| Formula | Space group | System | Functional | Remark | Result |
|---|---|---|---|---|---|
| monoclinic ZrO$_{2}$, space group P21/c | - | clamped to the polar phase's (011) plane at 0% biaxial strain, in its own lowest orientation | r2SCAN+rVV10 | - | mean Zr charge state from Bader partitioning, positive for electron loss 2.69 e; mean O charge state from Bader partitioning, positive for electron loss -1.34 e |
| tetragonal P42/nmc ZrO$_{2}$ with N occupying 3.12% of anion sites and compensating V_O on 1.56% of O sites | - | clamped to the polar phase's (111) plane at 0% biaxial strain, in its own lowest orientation, Zr32O61N2 cell | r2SCAN+rVV10 | - | mean Zr charge state from Bader partitioning, positive for electron loss 2.68 e; mean O charge state from Bader partitioning, positive for electron loss -1.35 e; mean N charge state from Bader partitioning, positive for electron loss -1.74 e |
| ZrO$_{2}$ in the monoclinic P21/c structure with 3.12% O-site vacancies, uncompensated | - | clamped to the polar phase's (001) plane at 0% biaxial strain, in its own lowest orientation, Zr32O62 cell | r2SCAN+rVV10 | - | mean Zr charge state from Bader partitioning, positive for electron loss 2.60 e; mean O charge state from Bader partitioning, positive for electron loss -1.34 e |
| monoclinic (P21/c) ZrO2 with Se on 1.56% of the anion sites | - | stress-free, Zr32O63Se cell | r2SCAN+rVV10 | - | mean Zr charge state from Bader partitioning, positive for electron loss 2.67 e; mean O charge state from Bader partitioning, positive for electron loss -1.34 e; mean Se charge state from Bader partitioning, positive for electron loss -1.02 e |
| polar orthorhombic (Pca21) ZrO2 with N on 1.56% of the anion sites and F on 1.56% of the anion sites | - | stress-free, Zr32O62NF cell | r2SCAN+rVV10 | - | mean Zr charge state from Bader partitioning, positive for electron loss 2.68 e; mean O charge state from Bader partitioning, positive for electron loss -1.35 e; mean N charge state from Bader partitioning, positive for electron loss -1.67 e; mean F charge state from Bader partitioning, positive for electron loss -0.82 e |
| antipolar orthorhombic (Pbca) HfO2 with Zr on 50% of the cation sites, with the dopants filling adjacent cation planes in turn, normal to the polar phase's a axis | - | stress-free, Hf16Zr16O64 cell | r2SCAN+rVV10 | - | mean Zr charge state from Bader partitioning, positive for electron loss 2.69 e; mean Hf charge state from Bader partitioning, positive for electron loss 2.73 e; mean O charge state from Bader partitioning, positive for electron loss -1.36 e |
| zirconium nitride (ZrN) | Fm-3m, #225 | - | DFT (r2SCAN) | - | mean net atomic charge of Zr from Bader (QTAIM) analysis 1.98 e; mean net atomic charge of N from Bader (QTAIM) analysis -1.98 e |
| tetragonal ZrO$_{2}$ (P42/nmc) whose O sites are 4.69% vacant, uncompensated | - | stress-free, Zr32O61 cell | r2SCAN+rVV10 | - | mean Zr charge state from Bader partitioning, positive for electron loss 2.59 e; mean O charge state from Bader partitioning, positive for electron loss -1.36 e |
| antipolar orthorhombic (Pbca) HfO2 with Zr on 75% of the cation sites, with the dopants filling adjacent cation planes in turn, normal to the polar phase's c axis | - | stress-free, Zr24Hf8O64 cell | r2SCAN+rVV10 | - | mean Zr charge state from Bader partitioning, positive for electron loss 2.69 e; mean Hf charge state from Bader partitioning, positive for electron loss 2.73 e; mean O charge state from Bader partitioning, positive for electron loss -1.35 e |
| ZrO$_{2}$ in the monoclinic P21/c structure with 1.56% O-site vacancies, uncompensated | - | stress-free, Zr32O63 cell | r2SCAN+rVV10 | - | mean Zr charge state from Bader partitioning, positive for electron loss 2.64 e; mean O charge state from Bader partitioning, positive for electron loss -1.34 e |
| zirconium-substituted HfO$_{2}$ in the antipolar Pbca structure with a dopant cation fraction of 25% and plane-by-plane filling of contiguous cation planes normal to the polar cell's b axis | - | stress-free, Hf24Zr8O64 cell | r2SCAN+rVV10 | - | mean Zr charge state from Bader partitioning, positive for electron loss 2.69 e; mean Hf charge state from Bader partitioning, positive for electron loss 2.73 e; mean O charge state from Bader partitioning, positive for electron loss -1.36 e |
| polar orthorhombic ZrO$_{2}$ (No. 29) with 6.25% of the anions replaced by N and 3.12% of the O sites vacant to balance charge | - | stress-free, Zr32O58N4 cell | r2SCAN+rVV10 | the polar phase is strongly distorted; a more distorted form of the stress-free polar phase is lower | mean Zr charge state from Bader partitioning, positive for electron loss 2.66 e; mean N charge state from Bader partitioning, positive for electron loss -1.73 e; mean O charge state from Bader partitioning, positive for electron loss -1.35 e |